Calculated properties

Task: estimate the GGA-PBEsol result for BaSr2S3 (P-3m1).
Answer: volume 28.2 Å³ per atom

Task: estimate the GGA-PBEsol result for Sr<sub>8</sub>Pt<sub>2</sub>PdAu (P-1, No. 2).
Answer: volume 38.3 Å³ per atom

Task: estimate the PET-MAD-S 1.6+D3(BJ) (machine-learned potential) result for Fr<sub>2</sub>Cs<sub>3</sub>NaH<sub>6</sub> (Cm, No. 8).
Answer: volume 28.7 Å³ per atom

Task: estimate the HSE result for half-Heusler ScRhTe.
Answer: volume 20.4 Å³ per atom

Task: estimate the r2SCAN+rVV10 result for ScInSb2S6 (R3m).
Answer: volume 23.2 Å³ per atom

Q: What does GGA-PBEsol give for Nb8AsP7 (Cmm2) (+1.6% biaxial strain in the (010) plane)?
A: The volume is 16.0 Å³ per atom.

Task: estimate the SevenNet-0 (machine-learned potential) result for CrZrAs2 (P-3m1).
Answer: volume 18.9 Å³ per atom

Task: estimate the r2SCAN+D3(BJ) result for IF (Cmcm, No. 63).
Answer: volume 28.9 Å³ per atom